{"formula": "monoclinic La3Y3Al22", "sg": "No. 8", "xc": "r²SCAN", "bulk modulus B [GPa]": 77}
{"formula": "FeB-type ThSi", "xc": "r²SCAN", "Re(ε) at 633 nm": -2.4, "dielectric loss factor ε″ at 633 nm wavelength": 21}
{"formula": "rhombohedral SrRhCu2", "sg": "No. 166", "xc": "r²SCAN", "optical reflectivity R at 450 nm [%]": 54, "optical reflectivity R at 550 nm [%]": 52, "optical reflectivity R at 633 nm [%]": 51, "optical reflectivity R at 650 nm [%]": 50}
{"formula": "orthorhombic NbNi5", "sg": "No. 65", "xc": "r²SCAN", "shortest Ni–Ni bond length [Å]": 2.45, "minimum niobium–nickel bond distance d_min [Å]": 2.53}
{"formula": "orthorhombic LaAg5Al7", "sg": "No. 44", "xc": "r²SCAN", "bulk modulus B [GPa]": 98}
{"formula": "orthorhombic V12PdPt3", "sg": "No. 47", "xc": "r²SCAN", "V_zz at the Pd nucleus [×10²¹ V/m²]": 0.73, "electric field gradient asymmetry η at the palladium nucleus": 0.79, "magnitude of C_Q(Pd) [MHz]": 11.7, "highest pure quadrupole resonance frequency of palladium [MHz]": 3.19}
{"formula": "rhombohedral As2TeSe2", "sg": "No. 160", "xc": "r²SCAN+rVV10", "m_e* (DOS) [m₀]": 0.57, "effective density of states at the conduction band edge at room temperature [cm^-3]": 1.1e+19, "CB1–CB2 separation [eV]": 0.27, "m_h* [m₀]": 0.35, "density of states effective mass of holes [m₀]": 1.6, "effective DOS N_v (T = 300 K) [cm^-3]": 4.9e+19}
{"formula": "rhombohedral Rb2MgMnCl6", "sg": "No. 166", "xc": "r²SCAN+U+rVV10 shifted to the HSE06 gap", "energy at which direct absorption first reaches 1 per micrometre [eV]": 6.07, "calculated absorption onset relative to the band gap [eV]": 0.77, "energy at which direct absorption first reaches 10 per micrometre [eV]": 6.61, "linear absorption coefficient (direct transitions, 589 nm) [per μm]": 0.00, "ideal solar conversion efficiency of a 0.5 micron thick PV cell without phonon-assisted absorption [%]": 0.0}
{"formula": "tetragonal YPd2F11", "sg": "No. 140", "xc": "r²SCAN", "volume per atom [Å3/atom]": 13.6}
{"formula": "cubic ScPdCuSn", "sg": "No. 216", "xc": "r²SCAN", "shear modulus G [GPa]": 31.6, "modulus of elasticity in tension [GPa]": 87.5, "Poisson's coefficient ν": 0.38, "density [g/cm^3]": 8.20, "bulk modulus −V(∂P/∂V) [GPa]": 124, "universal anisotropic index": 6.0}
{"formula": "tetragonal Cs4LiPu3O12", "sg": "No. 87", "xc": "r²SCAN+U", "V_zz at the Cs nucleus [×10²¹ V/m²]": 8.16, "electric field gradient asymmetry η at the cesium nucleus": 0.35, "magnitude of C_Q(Cs) [MHz]": 0.677, "highest pure quadrupole resonance frequency of cesium [MHz]": 0.143, "V_zz at the Li nucleus [×10²¹ V/m²]": -0.049, "electric field gradient asymmetry η at the lithium nucleus": 0.00}
{"formula": "orthorhombic RuB4", "sg": "No. 59", "xc": "r²SCAN", "Re(ε) at 633 nm": 19, "dielectric loss factor ε″ at 633 nm wavelength": 7.4}